Computed values

1. ordered GaP0.8As0.2 (space group Cm, #8): r²SCAN mean distance from the Ga site to its 4 nearest neighbours 2.379 Å
2. Ga6Se5S (space group Cm, #8): r2SCAN+D3(BJ) mean distance from the Ga site to its 4 nearest neighbours 2.434 Å
3. Mg3Ga2N4 (space group C2/c, #15): PBE mean distance from the Ga site to its 4 nearest neighbours 1.993 Å
4. Ca3Ga2N4 (space group C2/c, #15): PBE mean distance from the Ga site to its 4 nearest neighbours 2.012 Å
5. MgGaTe2I (space group P2/m, #10): PBEsol mean distance from the Ga site to its 4 nearest neighbours 2.716 Å